YSeS (space group P2₁/c); r2SCAN meta-GGA; reflectance (450 nm) 32 %; reflectance (550 nm) 46 %; reflectance (633 nm) 46 %; reflectance (650 nm) 45 %
Ru2Be3 (space group P4/mbm); r2SCAN meta-GGA; reflectance (450 nm) 47 %; reflectance (550 nm) 50 %; reflectance (633 nm) 55 %; reflectance (650 nm) 55 %
Y₃Zr₂N₄ (space group P-3m1); r2SCAN+rVV10; reflectance (450 nm) 28 %; reflectance (550 nm) 55 %; reflectance (633 nm) 56 %; reflectance (650 nm) 57 %
Sc₃Ir₂In (space group P4/mmm); r2SCAN meta-GGA; reflectance (450 nm) 41 %; reflectance (550 nm) 47 %; reflectance (633 nm) 55 %; reflectance (650 nm) 56 %
LaIrPdGa₂ (space group P4/nmm); r2SCAN meta-GGA; reflectance (450 nm) 51 %; reflectance (550 nm) 51 %; reflectance (633 nm) 54 %; reflectance (650 nm) 55 %
Cs₃Bi₂ (space group C2/c); r2SCAN+rVV10; reflectance (450 nm) 31 %; reflectance (550 nm) 25 %; reflectance (633 nm) 22 %; reflectance (650 nm) 21 %
ordered Zr₀.₅Ti₀.₅Sb (space group P2₁); r2SCAN meta-GGA; reflectance (450 nm) 44 %; reflectance (550 nm) 46 %; reflectance (633 nm) 49 %; reflectance (650 nm) 49 %
LaScSi (space group P4/nmm); r2SCAN meta-GGA; reflectance (450 nm) 48 %; reflectance (550 nm) 50 %; reflectance (633 nm) 47 %; reflectance (650 nm) 46 %
TiV₂Co₉ (space group P4/mmm); r2SCAN meta-GGA; reflectance (450 nm) 63 %; reflectance (550 nm) 66 %; reflectance (633 nm) 66 %; reflectance (650 nm) 65 %
V2RhC (space group R-3m); r2SCAN meta-GGA; reflectance (450 nm) 60 %; reflectance (550 nm) 61 %; reflectance (633 nm) 64 %; reflectance (650 nm) 65 %
Pd₆Ag₅Sb (space group Immm); r2SCAN meta-GGA; reflectance (450 nm) 52 %; reflectance (550 nm) 60 %; reflectance (633 nm) 63 %; reflectance (650 nm) 64 %
HfZr₃C₃N (space group R3m); r2SCAN meta-GGA; reflectance (450 nm) 37 %; reflectance (550 nm) 37 %; reflectance (633 nm) 30 %; reflectance (650 nm) 28 %